First-principles data

Task: estimate the r2SCAN+SOC result for NbTe in P-6m2.
Answer: atomic volume 21.7 Å³/atom

Q: What does SOGGA give for Ag₂CdGeS₂Te₂ in No. 5 (remark: doubtful: the gap is so narrow that the bands may be inverted)?
A: The effective mass of electrons is 0.07 mₑ.

Q: What does LC-ωPBE give for Li₂MgI₄ in No. 12?
A: The atomic volume is 32.5 Å³/atom.

Q: What does MS0 give for Ba₄PbTeSe₄ in No. 87 (remark: doubtful: it includes the strain energy of another functional's geometry)?
A: The formation enthalpy is -1.85 eV per atom.

Task: estimate the DFT (r2SCAN) result for τ-MnAl in P4/mmm (-1.6% biaxial strain in the (110) plane).
Answer: atomic volume 13.2 Å³/atom

Q: What does DFT-PBEsol give for aluminum arsenate in No. 82?
A: The formation enthalpy is -1.96 eV per atom.
As measured, AlAsO4 (P3121) has a formation enthalpy of -1431.1 kJ/mol (298.15 K).

Task: estimate the PET-OMat-S (machine-learned potential) result for ZrGe4SiN8 in R3m.
Answer: frequency of the lowest Γ-point optical mode (negative values denote imaginary frequencies) 77.48 cm⁻¹, average lattice thermal conductivity at 300 K 4.786 W/m-K, basal-plane (⊥ c) lattice thermal conductivity at T = 300 K 4.082 W/m-K, c-axis lattice thermal conductivity at 300 K 6.193 W/m-K and isotropic average of the lattice thermal conductivity tensor at 300 K in the absence of isotopic disorder 4.873 W/m-K

Q: What does DFT (r2SCAN) give for CaIn₂SnO₆ in No. 146 (+1.5% equibiaxial strain in (10-10), other strain components zero) (remark: without LO-TO splitting)?
A: The top zone-centre optical mode is 591 cm⁻¹.

Q: What does HSEsol give for PdNi₅ in No. 65 (remark: doubtful: the cell isn't fully relaxed)?
A: The total magnetic moment per atom is 0.77 Bohr magnetons per atom.

Q: What does PBE0 give for GaSbSSe₃ in No. 1?
A: The calculated minimum direct energy gap is 3.133 eV.

Task: estimate the DFT-PBEsol result for NbV₂CN₂ in No. 38 (remark: without LO-TO splitting).
Answer: top zone-centre optical mode 637 cm⁻¹

Q: What does hybrid DFT (HSE06) give for MnAlF₅ in No. 71 ((100) biaxial strain, ε = +1.6%)?
A: The total magnetic moment per atom is 0.71 Bohr magnetons per atom.